First-principles data

Cu₂MgSiS₄ (105) in I4̄2m, No. 121, outermost layer Cu, subsurface S and Mg, from the bulk band edges by HSE06 hybrid DFT → electron affinity 2.93 eV
Y(SeH)Se in Pmn2₁, No. 31 by r2SCAN+rVV10 → calculated least direct gap 2.27 eV
Li₂HfO₃ in C2/c, No. 15, point defect V_Li, site multiplicity 4, Wyckoff letter e, coordinates 0 0.92 0.25 by r2SCAN with HSE06 band edges (remark: further charges may be stable) → emission width at 300 K (electron capture at charge 0) 0.77 eV
MgZn2Se3 in Cc, (101) surface, ending in MgZn2Se3 over MgZn2Se3 by r2SCAN meta-GGA → mean surface energy 0.46 J/m², mean tensile surface stress averaged over directions 0.2 N/m